First-principles data

| Formula | Space group | System | Theory | ZPL for capture of a valence-band hole (initial charge state -1) [eV] | Reorganisation energy λ for hole capture by a centre of charge -1 [eV] | Mean phonon energy ħω for hole capture at q = -1 [meV] | S (Huang–Rhys, lower bound) for h⁺ capture at q = -1 | Classical nonradiative hole-trapping barrier (defect charge -1 before capture) [eV] | Photoluminescence peak energy for radiative recombination of a valence-band hole with the defect in charge state -1 [eV] |
|---|---|---|---|---|---|---|---|---|---|
| ordered AgAlSe$_{1.5}$S$_{0.5}$ | C2, monoclinic | fluorine substitutional on selenium, 2a (0, 0.71, 0) | r²SCAN with HSE06 band edges | 1.37 | 0.48 | 24 | 19.7 | 0.41 | 0.89 |